Calculated properties

Within DFT-r2SCAN, NaAcS2 in R-3m (no spin) is found to have an atomic volume of 28 A^3/atom.

Within r2SCAN+rVV10, Be2 H8 K2 Sr1 in R-3m is found to have a lowest optical phonon frequency at Γ of 64 cm-1 and a maximum zone-center phonon frequency with LO-TO splitting of 1680 cm-1.

Within r2SCAN+rVV10, Cl1 Cs1 F2 Pb1 in Cm is found to have a static dielectric constant κ of 14.

SnGeS2 in R3m was studied in DFT-r2SCAN (remark: without LO-TO splitting), where its maximum zone-center phonon frequency (no LO-TO splitting) equals 347 cm-1.

FeOsAu3Al3 in P4mm was studied in DFT-r2SCAN, where its atomic volume equals 15 A^3/atom.

Within a relaxation time of 10 fs in r2SCAN with spin-orbit coupling, As3 P1 Si2 Zn2 in Fmm2 (temperature: 300, doping: 18) is found to have a maximum n-type power factor at 300 K (τ = 10 fs) of 9.1 μW/(cm K²) and a p-type PF_max (300 K, τ = 10 fs) of 5.8 μW/(cm K²).

Dy1 Ga1 Pt1 in Pnma was studied in r2SCAN, at 300 K with vibrations, where its V(300 K) from r2SCAN with phonon contributions equals 19.48 A^3/atom.

Cl1 I1 La2 Si1 in C2/m was studied in r2SCAN+rVV10, where its ΔEf equals -1.6 eV/atom.

Within anisotropic Eliashberg theory in PBEsol, PtTe2 in P-3m1 is found to have a superconducting critical temperature Tc (anisotropic Migdal–Eliashberg) of 0.0 K.

Within DFT-r2SCAN, K2NiP2 in Cmcm is found to have a ΔEf of -0.4 eV/atom.

Within DFT-r2SCAN, Li2ZnGa in F-43m is found to have a mass density of 4.35 g/cc, a cohesive energy per atom of 2.20 eV/atom and a DOS(EF) of 0.22 per eV per atom.

Au1 P1 Si1 in P63mc was studied in r2SCAN+rVV10 (remark: without LO-TO splitting), where its maximum zone-center phonon frequency (no LO-TO splitting) equals 565 cm-1.

Within r2SCAN+rVV10, glaserite-type tripotassium sodium diselenate is found to have a calculated direct gap Eg^dir of 4.70 eV.

Within DFT-r2SCAN, Al1 Si1 Y1 in Cmcm is found to have an ωp,min over all directions of 3.15 eV, an intraband plasma frequency maximised over crystal directions of 5.06 eV, a Fermi velocity (RMS average) of 7.04 10⁵ m/s, a ρ0λ of 19.6 10⁻¹⁶ Ω m², a (ρλ)_min (best transport axis) of 13.4 10⁻¹⁶ Ω m² and a worst-axis ρλ product of 34.0 10⁻¹⁶ Ω m².

Within r2SCAN+rVV10, Sc3MgN in Pm-3m is found to have an atomic volume of 18 A^3/atom.

Within DFT-HSE06, P2 Ru1 Si2 in Cc is found to have a calculated band gap Eg of 1.0 eV.